Calculated properties

## NH₄AuBr₃ (space group Pmc2₁)
hybrid DFT (HSE06) results
theoretical band gap: 0.00 eV

## Ag3InTiS4 (space group P-43m)
hybrid DFT (HSE06) results
theoretical band gap: 2.43 eV

## Sr₃Ga₂SnSi (space group Imm2)
hybrid DFT (HSE06) results
theoretical band gap: 0.00 eV

## CsBe₂PuF₈ (space group R32)
hybrid DFT (HSE06) results
theoretical band gap: 3.76 eV